First-principles data

HSE06 on r2SCAN geometries predicts that an O atom (bonded to 3 In and 1 Zn; 2.95 Å from the defect) at an O vacancy holding one H (charge -1; as H on metal; the missing O was bonded to 1 In and 2 Ga; nearest metals Ga at 1.6 Å, In at 1.7 Å, Ga at 2.1 Å, In at 3.5 Å and In at 3.6 Å) in amorphous In-Ga-Zn oxide (In:Ga:Zn = 4:1:1) (remark: such values missed their lab check; a learned potential made the glass; it may ionize in a larger cell; metals trap two of the electrons, and in HSE06 such forms are almost never as stable as charge +1) has a quadrupole coupling C_Q of ¹⁷O of 2.86 MHz.
DD-PBE0 on r2SCAN geometries predicts that an In atom dissolved interstitially in amorphous La2O3 (most stable site in each amorphous cell, cell-averaged) (remark: not checked against measurements; a learned potential made the glass; this method may prefer other sites) has a transition level above valence band (+3/+1) of 2.63 eV.